Computed values

DFT-PBE run on cubic LiCaHgAl [No. 216] finished: ΔE_f = -0.3 eV per atom
GFN1-xTB (tight binding) run on orthorhombic ordered W0.25Mo0.75S2 [No. 25], +1.6% (001) biaxial strain (remark: doubtful: it relaxed to a cell whose proportions differ from the given one's by over 8%) finished: m_e* = 0.82 m_e
DFT-PBEsol run on CsCl-type ruthenium monosilicide, ε_[001] = -4.5%, uniaxial finished: volume per atom = 12 Å³/atom
DFT-PBE run on cubic ordered Al0.75In0.25P [No. 215] finished: m_e* = 0.44 m_e
PBE+D3 run on monoclinic Ga4PAsSb2 [No. 6], ε_[100] = -2.4%, uniaxial finished: volume per atom = 26 Å³/atom
DFT (LDA) run on orthorhombic Sr3ZrHfTiO9 [No. 38] finished: m_h* (harmonic average over directions) = 1.339 m_e
PBE+U run on cubic Mn7CdO12 finished: unit-cell parameter a = 7.497 Å
rev-vdW-DF2 run on orthorhombic ScB2N3 [No. 42] finished: m_h* (harmonic average over directions) = 1.151 m_e
DFT-PBE run on cubic lithium hydride [No. 225] finished: static dielectric constant κ = 15; vs measured: static permittivity = 13.2 (298 K, 6Li isotope)
rVV10 run on trigonal YGe2SbTe5 [No. 156], 10% unlike-species pairs, P3m1 ordering finished: ΔE_f = -0.4 eV per atom
DFT-PBEsol run on tetragonal Ti2CoAl3 [No. 99], at p = 7.5 GPa finished: volume per atom = 14 Å³/atom
PET-MAD-S 1.6 (machine-learned potential) run on rhombohedral SrLi4CTe [No. 160] finished: volume per atom = 18 Å³/atom
DFT-PBEsol run on monoclinic hafnium(IV) oxide, ε_biax = +2.4% in the (001) plane, all other strains zero (remark: doubtful) finished: m_h* (harmonic average over directions) = 2.304 m_e, strain energy = 20.86 meV/atom
DFT-PBEsol run on CrNbCSi [R3m], -0.8% biaxial strain in the (0001) plane finished: magnetization M = 0.1 μB per atom
WC run on orthorhombic KLaTi2O6 [No. 25], +1.8% shear, axes [001] and [010] finished: calculated band-gap energy = 1.9 eV
DFT-PBE run on orthorhombic ordered Ta0.4Nb0.6C [No. 38] finished: ΔE_f = -0.2 eV per atom